Calculations on CuCrO2 (No. 12) with SevenNet-0 (machine-learned potential) yield a highest Gamma-point phonon wavenumber of the calculated cell of 590.1 cm^-1. Calculations on MgZnSn2O6 (R3) (at 2 GPa) with PBEsol yield a cell volume per atom of 11 Å³ per atom.